Calculations on an O atom (bonded to 3 In; 2.55 Å from the defect) at interstitial H (charge -1; as a hydroxyl; nearest metals Zn at 2.3 Å, Zn at 2.6 Å, In at 2.9 Å, In at 3.0 Å and In at 3.3 Å) in a-InGaZnO4 at a low density of 5.24 g/cm³ with LAK on r2SCAN geometries (remark: such values missed their lab check; a learned potential made the glass; metals trap two of the electrons, and in HSE06 such forms are almost never as stable as charge +1; the sign means little, as η is near 1) yield a quadrupole coupling C_Q of ¹⁷O of -4.21 MHz.

Calculations on InAs (F-43m) with Zn on 3.7% of the In sites (6.6×10²⁰ cm⁻³) (periodic array of neutral dopants, at the undoped r2SCAN+rVV10 lattice, no spin-orbit coupling) with r²SCAN (remark: the same calculation in HSE06 missed its lab check) yield a calculated change in the band gap (undoped host with as many holes in jellium) of 0.012 eV, a rise of the absorption edge (undoped host with as many holes in jellium) of 0.442 eV, an optical effective mass (undoped host with as many holes in jellium) of 0.482 m_e and a unscreened plasma energy (undoped host with as many holes in jellium) of 1.37 eV.

With B2GP-PLYP-D3(BJ)//ωB97X-D3(BJ), we obtain for the gas-phase ion-pair formation e⁻ + SiH2(NEt2) → SiH(NEt2)⁺ + H⁻ + e⁻ (remark: not checked against measurements) a thermochemical threshold energy at 0 K of 9.31 eV.

With CCSD(T)//ωB97X-D3(BJ), we obtain for the removal of one sulfur atom from an isolated SbS2 molecule to leave SbS (remark: not checked against measurements) a bond dissociation energy at 0 K of 2.36 eV.